La2YSnN (space group P4/mmm) was studied in r2SCAN+rVV10, where its ε1 at 633 nm equals 4.4 and its absorptive part ε2 of the complex permittivity for 633 nm light equals 9.7.
Within r2SCAN, CuAsO3 (space group R-3) is found to have an ε1 at 633 nm of 5.4 and an absorptive part ε2 of the complex permittivity for 633 nm light of 2.7.